Computed values

Crystal, Space group, Functional, Remark, Result
CoBi2SbO8, Cmmm, r²SCAN+U, -, cell volume per atom 12.8 Å^3/atom
RhRuF6, R-3, r²SCAN, -, shear modulus 35.7 GPa; Young's modulus E 89.4 GPa; Poisson's ratio σ 0.25; density 5.50 g/cm3; bulk modulus under hydrostatic loading 58.6 GPa; universal anisotropy index A^U 3.3
Sr3P, Pnma, r²SCAN+rVV10, -, avg. Bader charge (P) -2.18 e
Cu2DyGdO2S2, P4mm, r²SCAN, 4f levels left out, E_hull 25 meV atom⁻¹; density 7.39 g/cm3; net moment μ_net not counting the dysprosium 4f electrons 0.00 μB per formula unit